{"formula": "Cd2GeAs4", "sg": "Pnma, #62", "xc": "M05-2X", "computed largest energy gap near the Fermi level [eV]": 2.870, "computed energy separation between the highest filled and lowest empty states [eV]": 2.870}
{"formula": "Cd5Hg3Se6Te2", "sg": "P1, #1", "xc": "B1WC", "computed largest energy gap near the Fermi level [eV]": 0.577, "computed energy separation between the highest filled and lowest empty states [eV]": 0.577}
{"formula": "CuHgSeBr", "sg": "Pmma, #51", "xc": "HSE06", "computed largest energy gap near the Fermi level [eV]": 1.754, "computed energy separation between the highest filled and lowest empty states [eV]": 1.754}
{"formula": "Mo2SSeTe2", "case": "neutral Te vacancy (V_Te) (site 2 of 2) in a sheet, 36-atom simulation cell", "xc": "LDA", "computed largest energy gap near the Fermi level [eV]": 0.901, "computed energy separation between the highest filled and lowest empty states [eV]": 0.901}